DFT results

- MgZnO2 (P3m1), +1.6% biaxial strain in the (0001) plane, other dimensions held: DFT-PBE hole eff. mass (directional harmonic avg.) 0.988 mₑ, energy difference ΔE with respect to the unstrained lattice 5.300 meV/atom, mean in-plane stress (negative in compression) 4.360 GPa
- LaScO3 (No. 156), at 16 GPa: AM05 (remark: doubtful) hole eff. mass (directional harmonic avg.) 1.093 mₑ
- ZrSn3C4 (P-43m), +1.5% uniaxial strain along [001], other dimensions held: DFT-PBEsol (remark: doubtful) hole eff. mass (directional harmonic avg.) 0.713 mₑ
- MgCd3Zn3O7 (No. 8): revPBE+D3 (remark: doubtful) hole eff. mass (directional harmonic avg.) 0.379 mₑ
- Ag2PbSiS4 (No. 12): DFT-PBE (remark: doubtful: the gap is so narrow that the bands may be inverted) hole eff. mass (directional harmonic avg.) 0.315 mₑ
- InGa3S4 (No. 156): r²SCAN+rVV10 hole eff. mass (directional harmonic avg.) 0.451 mₑ
- TaNbO5 (No. 11): DFT-PBEsol (remark: doubtful) hole eff. mass (directional harmonic avg.) 2.251 mₑ
- La2LuAlO6 (C2/m): PBE+D3 hole eff. mass (directional harmonic avg.) 1.401 mₑ
- Hf2ZrSiO8 (C222): DFT-PBEsol (remark: doubtful) hole eff. mass (directional harmonic avg.) 3.027 mₑ
- Pb2ZrTiO6 (No. 8): DFT-PBEsol hole eff. mass (directional harmonic avg.) 0.521 mₑ, Hill-averaged shear modulus GH 31.81 GPa, Hill-averaged Young's modulus 87.54 GPa, ν_VRH 0.376, longitudinal wave speed cL in a polycrystal 4.489 km/s [observed: PbZr0.5Ti0.5O3 (alloy): shear modulus 30 GPa (ceramic, sample possibly porous)]
- Ge2N2O (No. 44), -3% uniaxial strain along [010]: GLLB-SC hole eff. mass (directional harmonic avg.) 1.537 mₑ
- SrC2N2Se2 (No. 15), on the lattice of SrC2N2S2: optB88-vdW (remark: doubtful) hole eff. mass (directional harmonic avg.) 1.442 mₑ
- hexagonal InGaO3 (P63/mmc), -1.5% biaxial strain in the (11-20) plane: DFT (LDA) (remark: doubtful) hole eff. mass (directional harmonic avg.) 1.528 mₑ
- BeMnSeS (No. 25): BLYP (remark: not the ground state) hole eff. mass (directional harmonic avg.) 0.488 mₑ, max. atomic spin moment ms 4.438 Bohr magnetons
- MgSnSiO5 (No. 38): DFT-PBEsol hole eff. mass (directional harmonic avg.) 2.673 mₑ
- SnMgO2 (No. 129): DFT (LDA) hole eff. mass (directional harmonic avg.) 0.670 mₑ
- MgCd2ZnS4 (No. 156): mBJ hole eff. mass (directional harmonic avg.) 0.802 mₑ
- GaN (No. 166): DFT-PBEsol (remark: doubtful) hole eff. mass (directional harmonic avg.) 0.495 mₑ [observed: GaN (phase not stated): hole mass 0.6 m_e (4 K)]
- huntite-type LaFe3B4O12: DFT-r2SCAN (remark: not the ground state; doubtful) hole eff. mass (directional harmonic avg.) 2.499 mₑ
- In2Ga6Te3Se5 (No. 156), at 1 GPa: PBE+D3(BJ) hole eff. mass (directional harmonic avg.) 0.106 mₑ
- ScInTiSiO7 (No. 1), on the lattice of ScInGeSiO7: DFT (LDA) hole eff. mass (directional harmonic avg.) 1.678 mₑ
- ScIn2AlO6 (No. 146): DFT (LDA) (remark: doubtful) hole eff. mass (directional harmonic avg.) 2.190 mₑ
- Ge2Sc2O5 (No. 164): rev-vdW-DF2 (remark: doubtful) hole eff. mass (directional harmonic avg.) 1.822 mₑ
- SnSi9 (I-4): GLLB-SC hole eff. mass (directional harmonic avg.) 0.230 mₑ